Calculated properties

When dissociation of adsorbed Pt(cyclo[CH2CH2CHCHCH2CHCHCH])(CH3)2 into Pt(CH3)2* and cyclo[CH2CH2CHCHCH2CHCHCH]* on Pt(111) is calculated with harmonic transition-state theory on RPBE//rev-vdW-DF2, the log10 of the backward rate constant in site⁻¹ s⁻¹ at 300 °C and unit coverages is 3.5.
When the 1st intermediate of Si-N cleavage by aq. HF2⁻ (SiF3-NHSi(CH3)3, cluster model for SiCN) (3 further explicit waters, etchant at 1 mol/L, associative path; at this point: adduct) is calculated with B3LYP-D4/C-PCM, the Si–N_LG distance (LG: leaving group) is 1.722 Å.
When diffusion of the pair of substitutional S and a vacancy on Si sites along the coherent interface of C54 TiSi2(001) with O-terminated α-quartz SiO2(0001) (surface unit cell ratio 1:1, rotation angle 0.1°, SiO2 strain -2.9% and -3.4%, axis convention a < b < c) is calculated with RPBE (remark: the same calculation in r2SCAN missed its lab check; an idealized interface; may depend on the cell's width), the diffusion barrier along [110] is 2.15 eV, the migration energy barrier for the in-plane direction perpendicular to [110] is 2.15 eV, the lowest-direction migration energy relative to bulk is 1.26 eV and the migration barrier in the easiest direction minus the bulk's, plus the segregation energy is -1.51 eV.
When an O vacancy with added 2 F near the interface of nitrided SiO2 on the polar faces of 4H-SiC (0.9 Å into the amorphous SiO2 from interface 1, the Si face, (0001), of 4H-SiC against nitrided SiO2) is calculated with HISS (remark: one site in one model; not checked against measurements), the ΔE_pass (molecular F2 reference, E_F at 4H-SiC midgap, negative if exothermic) is -9.83 eV and the passivation reaction energy (negative if exothermic) from 2 HF, releasing H2 (Fermi level at mid-gap of 4H-SiC) is -3.75 eV.
We ran rev-vdW-DF2 on AlH2Cp adsorbed on Al-terminated Ni2Al3(10-11) (remark: an adsorbate's ring lies on the surface, and has nearly left its metal) and found that its d_max(Al-H) within the adsorbate is 1.74 Å.
When a Cr dopant on an Al site in cubic gallium aluminum phosphide GaAl3P4 (No. 215) (alloy with an ordered atomic arrangement) is calculated with DD-RSH-CAM (remark: less sure for a partly filled d or f shell; this method missed its lab check), the (+1/0) donor level above the valence band is 0.24 eV, the (+1/0) donor level below the conduction band is 2.22 eV, the (0/-1) acceptor level above the valence band is 1.11 eV and the (0/-1) acceptor level below the conduction band is 1.35 eV.
When Al on Si's site next to P on Si's site in ZrSiO4 (I41/amd) (charge +1, spin 1/2, about Cs symmetry, nucleus: P with 4 O at 1.54 Å, part of the defect, 5.24 Å from the atom with the most spin) is calculated with r²SCAN on HSE06 geometries (remark: the isotropic part lacks core polarization), the ³¹P isotropic hyperfine interaction a_iso is -0.34 MHz and the anisotropic part of the ³¹P hyperfine tensor, (A∥ − a_iso)/2 is 0.19 MHz.
We ran rev-vdW-DF2 on an ordered monolayer of the thiol C10H5F17S (R-SH → RS* + H*, R = 1H,1H,2H,2H-perfluorodecyl, H* on a surface anion) on bare tetragonal SrTiO3(001), TiO2-ended (3.3 molecules/nm², 1 per cell) (remark: not checked against measurements) and found that its reaction energy per molecule relative to the uncoated surface and gas-phase molecules (negative = favorable) is -1.65 eV and its areal reaction energy ΔE/A (uncoated surface and gas as reference, ΔE < 0 favorable) is -5.4 eV/nm².
We ran harmonic transition-state theory on RPBE//rev-vdW-DF2 on the reaction Sc(Me-amd)Cp2* → Sc(Me-amd)(Cp)* + (Cp)* on Al/Sc-terminated Al3Sc(111) precovered with 6.9 H per nm² (2.03 nm² cell, Me-amd: N,N'-dimethylacetamidinate) (remark: the search may have missed a lower arrangement of the layer; the barrier may be far too high, as the top wasn't joined to the reactant; no saddle, as the path falls straight to the products; may be too fast, as any rise to the separated fragments isn't counted; the reactant is unbound in this method, so this means little) and found that its log10 of the forward rate coefficient in s⁻¹ at 200 °C is -2.2, its log10 of the forward rate coefficient in s⁻¹ at 300 °C is 0.1 and its log10 of the forward rate coefficient in s⁻¹ at 400 °C is 1.7.
We ran PBEsol ΔSCF on r²SCAN+rVV10 geometries on an N atom (in C6H18HfN3; bonded to 2 C and Hf, and to Ga of the surface; one of 2 alike) of the adsorbed product of the step Hf(NMe2)4 → Hf(NMe2)3* + NMe2* on adsorbate-free β-Ga2O3(010) (coverage = 0.73/nm2) (remark: not checked against measurements; the surface is metastable, as it has a lower form; the product may have lower forms) and found that its N 1s XPS chemical shift vs. N bonded to 2 C and one Hf in gaseous tetrakis(dimethylamido)hafnium is 1.67 eV.
We ran optB88-vdW//rev-vdW-DF2 on the reaction Ru(acac)3* → Ru(CH3C(O)CHC(CH2)O)(acac)2* + H* on Ru(0001) precovered with 5.7 NH per nm² (1.59 nm² cell, acac: acetylacetonate) (remark: the same calculation in rev-vdW-DF2 missed its lab check on clean surfaces' barriers) and found that its activation barrier relative to the adsorbed reactant is 0.26 eV.
We ran RPBE on Ta_2 on F-terminated TiN(111), F filling every site of the next N layer (putative global minimum, including any reaction with the surface) (remark: the same calculation in r2SCAN+rVV10 missed its lab check; it reacts with the surface, and a lower structure may well be missing; an idealized termination) and found that its cluster binding energy per atom vs. separated adatoms on the surface (positive = bound) is 0.72 eV, its energy per atom relative to the bulk metal is 2.36 eV and its E_b/n relative to isolated gas-phase atoms (positive = bound) is 5.11 eV.
We ran r2SCAN on the Pd3Si-terminated Fe2P-type Pd2Si(0001) / 7.4 O atoms per nm² / Pd3Si2-terminated Fe2P-type Pd2Si(0001) junction (stack given from the bottom upwards, close-packed rows parallel, two leads in alignment) (remark: an idealized interface; a lower structure may exist) and found that its net Bader charge of the O normalized to interface area is -12.3 e/nm².
When an In vacancy near the Al2O3/InP(001) interface with In termination (9.4 Å into the InP from interface 2, the lower cation-terminated (001) face of InP against Al2O3, at a site bonded to 4 P) is calculated with HSE06 (remark: one site in one model; the defect moves or rebonds away from this site; this method missed its lab check), the effective correlation energy U (negative for negative-U behavior), charge state 0 is 0.07 eV, the effective correlation energy U (negative for negative-U behavior), charge state -1 is -0.46 eV and the effective correlation energy U (negative for negative-U behavior), charge state -2 is 0.17 eV.
When a free-standing 0.97 nm diameter [2-1-10] nanowire of VSi2 (P6222) (27 atoms per repeat, as V9Si18, 300 K, current along the wire, by projection on atomic spheres) is calculated with r2SCAN (remark: partly reconstructed from the ideal cut; magnetic here, unlike the bulk, perhaps spuriously), the fraction of the ballistic conductance carried by undercoordinated atoms is 73.0 %.
We ran LDA on perovskite SrZrO3 with 2 Ga for Zr and 1 O vacancy in 8 formula units (lowest arrangement found, stress-free, space group Amm2, pseudocubic axes a ≤ b ≤ c, single domain at 0 K and fixed strain) (remark: not checked against measurements; the cell is polar, so this may be a frozen ferroelectric's response; its symmetry isn't settled) and found that its c-axis relative permittivity between −1 and +1 MV/cm is 33.1, its P_c(E_c = 1 MV/cm) − P_c(0) for a field along c is 2.84 μC/cm² and its dielectric energy density at an applied field of 1 MV/cm in the c direction is 1.42 J/cm³.